First-principles data

AlHCl2 on Al-terminated θ-CuAl2(001) was studied in rev-vdW-DF2 (remark: this method missed its lab check on binding energies), where its ΔG_ads (harmonic approximation, 200 °C, 10 Pa) equals -0.44 eV, its ΔG_ads (harmonic approximation, 300 °C, 10 Pa) equals -0.18 eV and its ΔG_ads (harmonic approximation, 400 °C, 10 Pa) equals 0.07 eV.

Within harmonic transition-state theory on rev-vdW-DF2, the reaction CCHCHC* → 2 CHC* on Ru(10-11) (remark: this method missed its lab check on barriers) is found to have a 200 °C forward rate constant, log10(k/s⁻¹) of -1.1, a 300 °C forward rate constant, log10(k/s⁻¹) of 1.5, a 400 °C forward rate constant, log10(k/s⁻¹) of 3.4 and a log₁₀(k_−1/s⁻¹), reverse step, per site with θ = 1 for each reacting adsorbate, T = 300 °C of 1.6.

A Zn atom (bonded to 4 O; 3.61 Å from the defect) (the lower in coupling of 2 such) at interstitial H (charge +1; as a hydroxyl; nearest metals In at 2.6 Å, In at 2.6 Å, Ga at 2.8 Å, Zn at 3.4 Å and In at 3.5 Å) in low-density amorphous structure of InGaZnO4 at 4.75 grams per cubic centimetre was studied in DFT-r2SCAN (remark: such values missed their lab check; a learned potential made the glass), where its QCC C_Q for Zn-67 equals -20.8 MHz and its EFG asymmetry parameter η equals 0.71.

Within rev-vdW-DF2, *CH3C(C)(CH2)NH2 → *CH3C(C)CH2 + *NH2 on β-Mo2N(001) (Mo/N-terminated) (remark: this method missed its lab check) is found to have a transition-state energy relative to the adsorbed reactant of 1.02 eV.

Within r²SCAN-D4//ωB97X-D3(BJ), the gas-phase ion-pair formation e⁻ + SrS → Sr⁺ + S⁻ + e⁻ (remark: not checked against measurements) is found to have a thermodynamic threshold energy at 0 K of 7.31 eV.

an isolated pair of neutral Nb and La atoms (lowest electronic state found, relative to the separate atoms) was studied in scalar-relativistic LDA (remark: not checked against measurements), where its potential energy of interaction with the atoms 0.8 Å apart equals 623.4 eV, its potential energy of interaction with the atoms 0.9 Å apart equals 393.2 eV, its potential energy of interaction with the atoms 1 Å apart equals 253.5 eV, its potential energy of interaction with the atoms 1.1 Å apart equals 162.4 eV, its potential energy of interaction with the atoms 1.2 Å apart equals 104.8 eV and its potential energy of interaction with the atoms 1.3 Å apart equals 66.52 eV.

Within DFT-r2SCAN, antisite aluminum on the vanadium sublattice in Al-V compound Al3V (I4/mmm) (D0₂₂ phase) is found to have a point-defect relaxation volume from a 108-site supercell calculation of 6.9 Å³.

Within DFT-r2SCAN, hafnium-site palladium in monoclinic HfO2 (P2_1/c) (N↑ − N↓ equivalent to 1 μB at q = -1 and 0 μB at q = -2, higher-lying local minimum at q = -2) (remark: a lower electronic state was found; the host also self-traps holes; from an extrapolated curve; such barriers missed their lab check, and real ones can be far lower) is found to have an Eb,p (classical, CC diagram, q = -2 before capture) of 1.01 eV.